First-principles data

Task: estimate the r2SCAN result for SrBeSi (P6_3/mmc).
Answer: density ρ 3.19 g/cm3, energy above the lowest-energy combination of other phases 43 meV/atom, cohesive energy of the solid 3.75 eV/atom and total DOS at the Fermi energy 0.22 per eV per atom